Computed values

Q: What does LAK on r²SCAN geometries give for an O atom (bonded to 2 In, 1 Ga and 1 Zn; 3.93 Å from the defect) at an O vacancy (charge +2; the missing O was bonded to 2 In and 1 Zn; nearest metals In at 2.0 Å, In at 2.1 Å, Zn at 2.8 Å, Zn at 3.5 Å and Ga at 3.6 Å) in InGaZnO4 in the amorphous phase (remark: such values missed their lab check; a learned potential made the glass; includes a lasting rearrangement of the glass)?
A: The ¹⁷O C_Q is 0.96 MHz.